Computed values

| Crystal | Space group | System | Theory | Remark | Result |
|---|---|---|---|---|---|
| antiperovskite Ba3SnO | - | +1.2% equibiaxial strain in (110) | MACE-MPA-0 (machine-learned potential) | - | energy relative to the unstrained structure 2.320 meV atom⁻¹; ⟨σ∥⟩ (tension positive) 0.913 GPa |
| WPd3Cu2 | P4/mmm | -1% biaxial strain in the (001) plane | EAM (force field) | - | energy relative to the unstrained structure 1.037 meV atom⁻¹; ⟨σ∥⟩ (tension positive) -1.202 GPa |
| cubic BaTiO3 | - | -1.6% equibiaxial strain in (001) | PET-MAD-S 1.6 (machine-learned potential) | - | energy relative to the unstrained structure 7.166 meV atom⁻¹; ⟨σ∥⟩ (tension positive) -5.797 GPa |
| L10 FeNi | P4/mmm | ε_[001] = +1.2%, uniaxial | PET-OMat-S (machine-learned potential) | - | energy relative to the unstrained structure 0.879 meV atom⁻¹; longitudinal stress in uniaxial tension (+) or compression (−) 2.094 GPa |
| SrCu2O2 | I41/amd | +1.5% biaxial strain parallel to (110), zero out-of-plane strain | rigid-ion Morse (force field) | doubtful: it relaxed to a cell whose proportions differ from the given one's by over 8% | energy relative to the unstrained structure 3.329 meV atom⁻¹; ⟨σ∥⟩ (tension positive) 2.477 GPa |
| InGa2TeSe2 | - | nanosheet, εyy = +3%, other strain components zero, y in-plane and ⊥ shortest lattice vector | PET-OMAD-S (machine-learned potential) | - | energy relative to the unstrained structure 5.044 meV atom⁻¹; uniaxial membrane stress (negative in compression) 1.556 N/m |
| NbWGe2Si2 | C2/m | +1.6% equibiaxial strain in (001) | PET-MAD-S 1.6 (machine-learned potential) | - | energy relative to the unstrained structure 8.820 meV atom⁻¹; ⟨σ∥⟩ (tension positive) 5.866 GPa |
| L12 PdCu3 | - | ε_[110] = +1.5%, uniaxial | r²SCAN | - | energy relative to the unstrained structure 1.290 meV atom⁻¹; longitudinal stress in uniaxial tension (+) or compression (−) 2.124 GPa |
| BaPbSn2O6 | Amm2 | -1% equibiaxial strain in (001) | r²SCAN | - | energy relative to the unstrained structure 2.547 meV atom⁻¹; ⟨σ∥⟩ (tension positive) -2.617 GPa |
| chalcopyrite AgInTe2 | - | +1% equibiaxial strain in (100) | PBEsol | - | energy relative to the unstrained structure 0.840 meV atom⁻¹; ⟨σ∥⟩ (tension positive) 0.408 GPa |
| NbW | Amm2 | +1.6% strain along [001], no Poisson relaxation | MACE-MPA-0 (machine-learned potential) | - | energy relative to the unstrained structure 4.827 meV atom⁻¹; longitudinal stress in uniaxial tension (+) or compression (−) 5.596 GPa |
| FeNi2Au | R-3m | +0.75% biaxial strain in the (0001) plane | EAM (force field) | - | energy relative to the unstrained structure 0.931 meV atom⁻¹; ⟨σ∥⟩ (tension positive) 1.515 GPa |
| beta-MoSi2 | P6222 | +3% strain along [0001], no Poisson relaxation | r²SCAN | - | energy relative to the unstrained structure 15.02 meV atom⁻¹; longitudinal stress in uniaxial tension (+) or compression (−) 11.69 GPa |
| Cs2AgBiCl6 double perovskite | - | -2.25% biaxial strain parallel to (001), zero out-of-plane strain | SevenNet-0 (machine-learned potential) | - | energy relative to the unstrained structure 5.890 meV atom⁻¹; ⟨σ∥⟩ (tension positive) -1.393 GPa |
| In3GaAl4SbAs7 | Pm | +3.6% biaxial strain in the (100) plane, other dimensions held | PET-OMat-S (machine-learned potential) | - | energy relative to the unstrained structure 25.25 meV atom⁻¹; ⟨σ∥⟩ (tension positive) 3.927 GPa |
| ordered SnS0.25Se0.75 | C2/m | -2.4% strain along [001], no Poisson relaxation | MS0 | - | energy relative to the unstrained structure 5.120 meV atom⁻¹; longitudinal stress in uniaxial tension (+) or compression (−) -2.608 GPa |
| ordered Hf3Te0.75S0.25 | P1 | +1.2% equibiaxial strain in (001) | CHGNet 0.3.0 (machine-learned potential) | - | energy relative to the unstrained structure 2.427 meV atom⁻¹; ⟨σ∥⟩ (tension positive) 1.526 GPa |
| C15 NbCo2 | - | +3% strain along [001], no Poisson relaxation | PET-OMat-S (machine-learned potential) | - | energy relative to the unstrained structure 10.32 meV atom⁻¹; longitudinal stress in uniaxial tension (+) or compression (−) 8.425 GPa |
| Sc8BiSbTe6 | Fmm2 | +1% uniaxial strain along [010] | SevenNet-0 (machine-learned potential) | - | energy relative to the unstrained structure 0.471 meV atom⁻¹; longitudinal stress in uniaxial tension (+) or compression (−) 0.588 GPa |
| ordered Cu2CdSn0.5Si0.5SSe3 | Cm | ε_[001] = +2%, uniaxial | PBEsol | - | energy relative to the unstrained structure 1.688 meV atom⁻¹; longitudinal stress in uniaxial tension (+) or compression (−) 1.275 GPa |
| anti-CdCl2-type Cs2O | - | +3% biaxial strain parallel to (0001), zero out-of-plane strain | r2SCAN+D3(BJ) | - | energy relative to the unstrained structure 5.700 meV atom⁻¹; ⟨σ∥⟩ (tension positive) 0.941 GPa |
| Ag2TeCl6 | R-3 | -0.5% equibiaxial strain in (11-20) | rev-vdW-DF2 | - | energy relative to the unstrained structure 0.156 meV atom⁻¹; ⟨σ∥⟩ (tension positive) -0.129 GPa |
| CrFe5Al2 | I4/mmm | +2.4% strain along [001], no Poisson relaxation | PBEsol | - | energy relative to the unstrained structure 5.650 meV atom⁻¹; longitudinal stress in uniaxial tension (+) or compression (−) 6.654 GPa |
| ZrPtSi | Pnma | ε_[001] = +2%, uniaxial | PBEsol | - | energy relative to the unstrained structure 5.717 meV atom⁻¹; longitudinal stress in uniaxial tension (+) or compression (−) 5.573 GPa |
| trirutile CuTa2O6 | - | ε_[110] = -1.5%, uniaxial | PET-OMat-S (machine-learned potential) | - | energy relative to the unstrained structure 0.610 meV atom⁻¹; longitudinal stress in uniaxial tension (+) or compression (−) -1.515 GPa |
| NaBa4Ta3O12 | Im-3m | +1.5% shear strain between [110] and [001] | PBEsol | - | energy relative to the unstrained structure 0.764 meV atom⁻¹; shear component of the stress tensor 1.167 GPa |
| W2Mo2CrC5 | Amm2 | -1.5% equibiaxial strain in (001) | r²SCAN | doubtful | energy relative to the unstrained structure 11.95 meV atom⁻¹ |
| CdAl4As2P2S | Pm | -0.75% equibiaxial strain in (001) | PBEsol | - | energy relative to the unstrained structure 1.291 meV atom⁻¹; ⟨σ∥⟩ (tension positive) -1.186 GPa |
| Sc4PdPt2Ga | R-3m | ε_[0001] = +1.5%, uniaxial | SevenNet-0 (machine-learned potential) | - | energy relative to the unstrained structure 0.569 meV atom⁻¹; longitudinal stress in uniaxial tension (+) or compression (−) 0.672 GPa |
| hexagonal WSi2 | P6222 | +2% strain along [0001], no Poisson relaxation | LDA | - | energy relative to the unstrained structure 6.520 meV atom⁻¹; longitudinal stress in uniaxial tension (+) or compression (−) 8.255 GPa |
| InGaO3 II | - | [11-20]–[0001] shear strain: +3.38% | r²SCAN | - | energy relative to the unstrained structure 4.133 meV atom⁻¹; shear component of the stress tensor 3.384 GPa |
| FeIr4In3 | P4/mmm | +2.4% biaxial strain parallel to (001), zero out-of-plane strain | MACE-MPA-0 (machine-learned potential) | - | energy relative to the unstrained structure 20.76 meV atom⁻¹; ⟨σ∥⟩ (tension positive) 7.949 GPa |